We ran r²SCAN on AgCu2TaSe4 (silver copper tantalum selenide) (P-42m) and found that its rigidity modulus is 18 GPa and its Young's modulus of elasticity is 45 GPa.

We ran OFR2 on intermetallic MnRu3 (P6_3/mmc) and found that its total magnetic moment per atom is 0.22 μB/atom.

When the (010) facet of CdZn2S3 (cadmium zinc sulfide) (Cc) is calculated with band alignment in G0W0 (on r²SCAN's bands), the IP (G0W0) is 7.22 eV, the electron affinity from one-shot GW is 4.07 eV, the G₀W₀ band-edge margin for HER at pH 7 is -0.04 eV, the G0W0 driving force for oxygen evolution at pH 7 is 1.96 eV and the limiting overpotential available for splitting neutral water at the most stable facet from one-shot GW is -0.04 eV.

When an Al-for-Ga substitution (Al_Ga) in InGa3O6 (indium gallium oxide) (P-1) is calculated with the study of a defect (r²SCAN, against HSE06's band edges, with one trapped carrier's self-interaction removed), the formation energy of the defect with the Fermi level at mid-gap, under growth conditions that favour it is 0.04 eV.